{"compound": "SiOCN (amorphous, 11 at% H, model formula Si40O40N18C10H14)", "system": "reaction Si-C + H2S → Si-SH + H-C of one molecule with one Si-C bond, at one 1.86 Å bond picked as typical, with the attacked Si bonded to 2 O, 1 N and 1 C, and the leaving C to 2 H and 2 Si at angles of 109°, 110° and 112° to the bond, in the product", "method": "r2SCAN+rVV10", "remark": "the glass is a bond-switching model", "d(Si–C) between the attacked and leaving atoms [Å]": 3.23, "r(Si_attacked–S_molecule) [Å]": 2.09, "separation between the incoming molecule's S and the transferred H [Å]": 4.72, "leaving C–transferred H separation [Å]": 1.09}
{"compound": "H-free amorphous silicon oxycarbide with 9 at.% C (Si42C10O64 model)", "system": "reaction Si-C + CH3OH → Si-OCH3 + H-C of one molecule with one Si-C bond, at one 1.97 Å bond picked for a low product, with the attacked Si bonded to 3 O and 1 C, and the leaving C to 4 Si at angles of 100°, 110° and 111° to the bond, with the molecule beside it, before it reacts", "method": "r2SCAN+rVV10", "remark": "the glass is a bond-switching model; other bonds change too", "d(Si–C) between the attacked and leaving atoms [Å]": 1.96, "r(Si_attacked–O_molecule) [Å]": 5.78, "separation between the incoming molecule's O and the transferred H [Å]": 0.97, "leaving C–transferred H separation [Å]": 5.61}